DFT results

crystal & symmetry & system & method & remark & result \\
\hline
cubic diamond (C) & - & pair made of a substitutional nitrogen atom and an interstitial hydrogen atom, lowest formation energy configuration for each q & HSE06 & - & (+1/0) charge transition level above the VBM at -1.5% hydrostatic volume change 0.821 eV; (+1/0) charge transition level above the VBM at +1.5% hydrostatic volume change 0.811 eV; charge transition level ε(+1/0) relative to the VBM at -2% biaxial strain in the (001) plane, most favorable defect orientation 0.679 eV; charge transition level ε(+1/0) relative to the VBM at +2% biaxial strain in the (001) plane, most favorable defect orientation 0.547 eV; CTL (+1/0) from the valence band edge at -1% strain, [110] uniaxial loading, most favourable orientation 0.737 eV; CTL (+1/0) from the valence band edge at +1% strain, [110] uniaxial loading, most favourable orientation 0.718 eV \\
bare, unpassivated (110) IrO$_{2}$ & - & surface O atom (bonded to 3 Ir; 2.4 Å below the surface's top heavy atom; one of 6 alike) & RPBE ΔSCF on r2SCAN+rVV10 geometries & its lab check passed, but had no case like this; the thin slab distorts & O 1s core-electron binding energy (CEBE) from E$_{F}$ on a scale anchored to one measured line 529.89 eV; O 1s relative binding energy (substrate line set to zero) -0.42 eV \\
Ru_2 cluster on Si(111):H with each top-layer Si atom bonded to one H & - & energetically lowest form found, including reactive binding to the surface & PBEsol & the same calculation in r2SCAN+rVV10 missed its lab check; it reacts with the surface, and a lower structure may well be missing & energy per atom to break the cluster up completely into isolated adatoms on the surface 0.31 eV; formation energy per metal atom (reference: bulk metal) 1.74 eV; average binding energy per atom of the supported cluster, free-atom reference (positive = bound) 6.03 eV \\
In$_{4}$Sr & C2/m & r2SCAN-optimized geometry with lattice parameters b < c < a & PBEsol + Boltzmann transport with a constant mean free path & not checked against measurements & transverse orbital magnetoresistance Δρ/ρ at Bλ = 100 T nm (averaged over three axes) 4.7 %; transverse orbital magnetoresistance Δρ/ρ at Bλ = 1000 T nm (averaged over three axes) 96 %; orbital Δρ$_{∥}$/ρ$_{0}$ averaged over three axes at Bℓ = 100 T·nm 2.4 %; orbital Δρ$_{∥}$/ρ$_{0}$ averaged over three axes at Bℓ = 1000 T·nm 40 % \\
t-ZrO$_{2}$:Ga (P42/nmc) with 6.25% Ga on the cation sublattice and 1.56% charge-compensating V_O on the O sublattice & - & fully relaxed, single Zr$_{30}$Ga$_{2}$O$_{63}$ SQS & r2SCAN+rVV10 & - & V per cation 33.35 Å^3 \\
FSG dielectric (SiOF) with [F] = 7 at.% (Si$_{36}$F$_{8}$O$_{68}$) & - & one triplet O2 molecule, at one cell's bottleneck, in a ring of 9 Si and 9 O atoms, centred 1.72 Å from the nearest atom of the undisturbed glass, closest contact O to F 2.45 Å, at the transition state & r2SCAN+rVV10 & the glass is a bond-switching model; the search can miss sites where the gas takes an electron or reacts & molecular Bader charge -0.03 e; spin population on the molecule normalised to that of the free molecule 0.98; intramolecular bond length 1.225 Å; largest shift in position of a host atom 0.81 Å; energy cost of deforming the glass 0.54 eV \\
the aqueous equilibrium [CdF3(H2O)3]⁻ + F⁻ ⇌ [CdF4(H2O)2]²⁻ + H2O & - & - & ωB97M-V/SMD//B3LYP-D4 with 12 explicit outer waters & this method missed its lab check; the method's mean absolute error on like measurements is 1.8 log units & decadic logarithm of the complexation constant at 25 °C -3.2; standard Gibbs free energy of reaction at 25 °C 18.0 kJ/mol \\
Ru (hcp) sigma-7 (21-30)[0001] symmetric tilt boundary containing Cl & - & solute coverage of one atom per 0.61 nm² & r²SCAN & only its sign was checked against measurements; the host has moments that may be an artifact & ΔW$_{sep}$ per solute atom (Rice-Wang), solute at the most stable site of either fracture surface, negative for embrittlement -4.55 eV; W$_{sep}$(segregated) − W$_{sep}$(clean), solute at the lowest-energy site on either fracture surface -1.20 J m⁻² \\
baddeleyite-type HfO$_{2}$ & - & cobalt interstitial migration, path: the lowest for long-range travel within one plane, charge 0 & HSE06 & not checked against measurements & migration barrier E$_{m}$ 2.19 eV \\
the gas-phase reaction GaH2Me → GaH + CH4 & - & - & PBE0-D3(BJ) & - & size of the imaginary frequency along the reaction coordinate at the transition state 1244 1/cm; d(Ga-H) of the breaking bond in the transition state 1.531 Å; d(Ga-C) of the breaking bond in the transition state 2.307 Å; d(C-H) of the forming bond in the transition state 1.784 Å \\
self-trapped holes (peroxide, charge state +2) in amorphous Ga-Zn-O (Ga:Zn = 5:1) & - & on atoms within a few Å of an O site at the top of the valence band, originally bonded to Ga at 1.90 Å, Ga at 1.90 Å, Zn at 2.07 Å, Ga at 2.29 Å, Fermi level at the conduction band minimum, against the perfect film & HSE06 & a learned potential made the glass; not checked against measurements, and a related check on crystals missed; one site in one model & E$_{f}$ (q = +2) 4.90 eV \\
amorphous-phase AlF$_{3}$ & - & reaction Al(C2H5)2* + F* + C2H6(g) → Al(C2H5)3* + HF(g) at a top Al atom (originally bonded to 5 F), 1.39 nm² surface cell & HSE06-D3(BJ)//r2SCAN+rVV10 & not checked against measurements; a state may be metastable; one site of one small amorphous model & ΔE of ligand uptake 3.00 eV \\